Simulation summary

Formula	Case	Functional	Remark	Result
the reaction CNH* → CN* + H* on Ru(0001)	-	rev-vdW-DF2	this method missed its lab check	forward activation barrier from the adsorbed reactant 0.88 eV
dissociation of adsorbed MoO(OH)Br₂ into adsorbed MoO₂Br₂ and H on Mo(110)	-	RPBE//rev-vdW-DF2	-	forward activation barrier from the adsorbed reactant 0.49 eV
reaction Ir(MeCp)(cod)* → Ir(cod)* + (MeCp)* on Ir(111) precovered with 0.6 (MeCp) per nm²	1.61 nm² cell, cod: 1,5-cyclooctadiene	optB88-vdW//rev-vdW-DF2	the same calculation in rev-vdW-DF2 missed its lab check on clean surfaces' barriers; the saddle is mainly another motion than the bond's breaking	forward activation barrier from the adsorbed reactant 1.15 eV
bond scission in adsorbed C₂H₂ to give 2 CH* on Rh(111)	-	optB88-vdW//rev-vdW-DF2	the same calculation in rev-vdW-DF2 missed its lab check	forward activation barrier from the adsorbed reactant 0.73 eV; apparent activation energy relative to the gas-phase reactant -1.98 eV